Computed values

r²SCAN on r²SCAN+rVV10 geometries gives a surface Co atom (bonded to 2 H and 9 Co; 0.1 Å above the adsorbate-free surface's top heavy atom) beside reacted CoCp2 (split into C10H8Co (on Co) and 2 × H (on Co)) on uncovered (0001) face of cobalt (areal coverage of 1.19 per square nanometer) (remark: other products may be lower) a Bader charge of Co (ground state) of 0.12 e, a Bader charge of Co (with the core hole, counting its charge) of 0.00 e, a local spin moment of Co (ground state) of 1.71 μB and a local spin moment of Co (with the core hole) of 0.37 μB.
r2SCAN predicts that cobalt substituting for boron in TiB2 (titanium boride) (P6/mmm, no. 191) has a Bader charge of Co of -0.97 e, a magnetic moment of Co of 0.0 μB, a relaxation volume of 9.0 Å³, a shortest Co-B distance of 1.87 Å and a shortest Co-Ti distance of 2.41 Å.